| formula | space group | experiment | theory | result |
|---|---|---|---|---|
| davanite (K₂TiSi₆O₁₅) | - | refractive index = 1.668 (davanite, at 589 nm, greatest principal value) | r²SCAN shifted to the HSE06 gap | zero-frequency electronic refractive index 1.62; electronic contribution to the dielectric constant 2.61; n(589 nm) 1.63; long-wavelength Δn 0.024; birefringence Δn at 589 nm 0.027; V-number 48 |
| Rb₄La₃CeS₈ | R3̄m | - | r²SCAN+rVV10 shifted to the HSE06 gap | zero-frequency electronic refractive index 1.97; electronic contribution to the dielectric constant 3.90; n(589 nm) 2.02; long-wavelength Δn 0.084; birefringence Δn at 589 nm 0.095; V-number 28 |
| Bi3TaO7 | C2221 | - | r²SCAN shifted to the HSE06 gap | zero-frequency electronic refractive index 2.39; electronic contribution to the dielectric constant 5.70; n(589 nm) 2.49; long-wavelength Δn 0.041; birefringence Δn at 589 nm 0.045; V-number 17 |
| CaFeO(AsO4) | P212121 | - | r²SCAN+U shifted to the HSE06 gap | zero-frequency electronic refractive index 1.91; electronic contribution to the dielectric constant 3.64; n(589 nm) 1.97; long-wavelength Δn 0.148; birefringence Δn at 589 nm 0.183; V-number 19 |
| ordered CsMg₀.₅Cd₀.₅As | P4̄m2 | - | r²SCAN+rVV10 shifted to the HSE06 gap | zero-frequency electronic refractive index 2.75; electronic contribution to the dielectric constant 7.58; n(589 nm) 3.18; long-wavelength Δn 0.145; birefringence Δn at 589 nm 0.197; optical absorption edge at 1 μm⁻¹ (direct transitions only) 1.42 eV |
| double perovskite Ba2MnWO6 | Fm-3m | - | r²SCAN+U shifted to the HSE06 gap | zero-frequency electronic refractive index 2.13; electronic contribution to the dielectric constant 4.53; n(589 nm) 2.19; V-number 24; optical absorption edge at 1 μm⁻¹ (direct transitions only) 3.46 eV; calculated absorption threshold measured from the band-gap energy 0.19 eV |
| WO₃ | Pbcm | WO3 (P21/c): refractive index = 2.5 (single crystal, 298 K, mean of principal indices, modified Chaulnes method), electronic permittivity = 5 (300 K), size of the birefringence = 0.42 (single crystal, 298 K, maximum birefringence, modified Chaulnes method) | r²SCAN shifted to the HSE06 gap | zero-frequency electronic refractive index 2.24; electronic contribution to the dielectric constant 5.03; n(589 nm) 2.35; long-wavelength Δn 0.113; birefringence Δn at 589 nm 0.162; optical absorption edge at 1 μm⁻¹ (direct transitions only) 3.63 eV |
| ScThI₆ | P3̄1m | - | r²SCAN+rVV10 shifted to the HSE06 gap | zero-frequency electronic refractive index 2.32; electronic contribution to the dielectric constant 5.38; n(589 nm) 2.83; long-wavelength Δn 0.554; birefringence Δn at 589 nm 1.503; optical absorption edge at 1 μm⁻¹ (direct transitions only) 1.50 eV |
| Rb₂Fe₂Br₇ | P1 | - | r²SCAN+U+rVV10 shifted to the HSE06 gap | zero-frequency electronic refractive index 1.83; electronic contribution to the dielectric constant 3.35; n(589 nm) 2.00; long-wavelength Δn 0.043; birefringence Δn at 589 nm 0.170; optical absorption edge at 1 μm⁻¹ (direct transitions only) 2.24 eV |
| Cs₂OsBr₂F₄ | Fmmm | - | r²SCAN+rVV10 shifted to the HSE06 gap | zero-frequency electronic refractive index 1.77; electronic contribution to the dielectric constant 3.12; n(589 nm) 1.80; long-wavelength Δn 0.262; birefringence Δn at 589 nm 0.311; optical absorption edge at 1 μm⁻¹ (direct transitions only) 3.22 eV |
| KBeInCl₄ | P2₁/m | - | r²SCAN+rVV10 shifted to the HSE06 gap | zero-frequency electronic refractive index 1.83; electronic contribution to the dielectric constant 3.36; n(589 nm) 1.88; long-wavelength Δn 0.025; birefringence Δn at 589 nm 0.028; V-number 25 |
| Cs₃BiO₄ | Imm2 | - | r²SCAN+rVV10 shifted to the HSE06 gap | zero-frequency electronic refractive index 1.79; electronic contribution to the dielectric constant 3.21; n(589 nm) 1.85; long-wavelength Δn 0.036; birefringence Δn at 589 nm 0.043; V-number 18 |
| KGeVS₃ | P2₁/m | - | r²SCAN shifted to the HSE06 gap | zero-frequency electronic refractive index 2.99; electronic contribution to the dielectric constant 8.92; n(589 nm) 3.04; long-wavelength Δn 0.912; birefringence Δn at 589 nm 0.854; optical absorption edge at 1 μm⁻¹ (direct transitions only) 0.93 eV |
| BaAlIrO6 | P312 | - | r²SCAN shifted to the HSE06 gap | zero-frequency electronic refractive index 2.67; electronic contribution to the dielectric constant 7.15; n(589 nm) 2.50; long-wavelength Δn 0.351; birefringence Δn at 589 nm 0.314; optical absorption edge at 1 μm⁻¹ (direct transitions only) 1.28 eV |
| FrMgAuS₂ | Cmme | - | r²SCAN+rVV10 shifted to the HSE06 gap | zero-frequency electronic refractive index 2.20; electronic contribution to the dielectric constant 4.85; n(589 nm) 2.30; long-wavelength Δn 0.093; birefringence Δn at 589 nm 0.110; V-number 15 |
| NaYZnSe3 | P21/m | - | r²SCAN+rVV10 shifted to the HSE06 gap | zero-frequency electronic refractive index 2.35; electronic contribution to the dielectric constant 5.54; n(589 nm) 2.50; long-wavelength Δn 0.115; birefringence Δn at 589 nm 0.152; V-number 12 |
| CsLaPdO₃ | C2/m | - | r²SCAN shifted to the HSE06 gap | zero-frequency electronic refractive index 2.16; electronic contribution to the dielectric constant 4.69; n(589 nm) 2.27; long-wavelength Δn 0.259; birefringence Δn at 589 nm 0.353; optical absorption edge at 1 μm⁻¹ (direct transitions only) 3.22 eV |
| SrIn2Cl4 | C2/m | - | r²SCAN+rVV10 shifted to the HSE06 gap | zero-frequency electronic refractive index 1.94; electronic contribution to the dielectric constant 3.78; n(589 nm) 2.03; long-wavelength Δn 0.108; birefringence Δn at 589 nm 0.144; V-number 16 |
| PbAlOsO₆ | P312 | - | r²SCAN shifted to the HSE06 gap | zero-frequency electronic refractive index 3.35; electronic contribution to the dielectric constant 11.2; n(589 nm) 2.72; long-wavelength Δn 0.268; birefringence Δn at 589 nm 0.077; optical absorption edge at 1 μm⁻¹ (direct transitions only) 0.89 eV |
| ordered Sr₀.₂₅Ca₀.₇₅S | P4/mmm | - | r²SCAN shifted to the HSE06 gap | zero-frequency electronic refractive index 2.11; electronic contribution to the dielectric constant 4.46; n(589 nm) 2.19; long-wavelength Δn 0.002; birefringence Δn at 589 nm 0.003; V-number 19 |
| Cs₂Pa₃ReO₁₂ | R3̄m | - | r²SCAN shifted to the HSE06 gap with spin–orbit coupling | zero-frequency electronic refractive index 2.02; electronic contribution to the dielectric constant 4.07; n(589 nm) 2.10; long-wavelength Δn 0.014; birefringence Δn at 589 nm 0.000; V-number 14 |
| Na₂LiCeBr₆ | P2₁/c | - | r²SCAN+U shifted to the HSE06 gap | zero-frequency electronic refractive index 1.69; electronic contribution to the dielectric constant 2.86; n(589 nm) 1.71; long-wavelength Δn 0.008; birefringence Δn at 589 nm 0.009; V-number 49 |
| CuInHfSe₂S | Cmcm | - | r²SCAN shifted to the HSE06 gap | zero-frequency electronic refractive index 3.33; electronic contribution to the dielectric constant 11.1; n(589 nm) 3.76; long-wavelength Δn 0.150; birefringence Δn at 589 nm 0.561; optical absorption edge at 1 μm⁻¹ (direct transitions only) 1.36 eV |
| HgTeI | C2/m | - | r²SCAN+rVV10 shifted to the HSE06 gap | zero-frequency electronic refractive index 2.90; electronic contribution to the dielectric constant 8.39; n(589 nm) 3.41; long-wavelength Δn 0.537; birefringence Δn at 589 nm 0.812; optical absorption edge at 1 μm⁻¹ (direct transitions only) 1.65 eV |